DFT results

According to r2SCAN+D3(BJ), Te₄Bi₃AsCl₄ [#8] has a volume of 31.8 Å^3/atom.

According to GGA-PBEsol, RhSbS [#198] has a volume of 18.1 Å^3/atom.

According to PET-OMat-S (machine-learned potential), HgCd₄SeTe₄ [#8] has a volume of 35.1 Å^3/atom.

According to r²SCAN, AlGa₃BAs₅ [#8] has a volume of 20.8 Å^3/atom.